When ZrSnO4 (space group No. 65) (at 8 GPa) is calculated with G0W0+BSE, the refractive index at 589 nm with excitons is 2.061. When MgSc2In (space group No. 47) is calculated with WC, the volume is 22.0 Å³ per atom. When zinc-blende ZnS (space group No. 216) is calculated with SCAN+rVV10, the calculated band gap is 2.68 eV. Experimentally, it has a band gap of 3.68 eV (zincblende, 300 K). We ran PBEsol on K2AgNbO4 (space group I-4) and found that its elastic constant C33 is 41.06 GPa, its elastic constant C44 is 14.15 GPa, its Poisson's ratio (Hill average) is 0.405, its longitudinal speed of sound in a polycrystal is 3.829 km/s, its transverse speed of sound in a polycrystal is 1.530 km/s and its elastic Debye temperature is 193.8 K.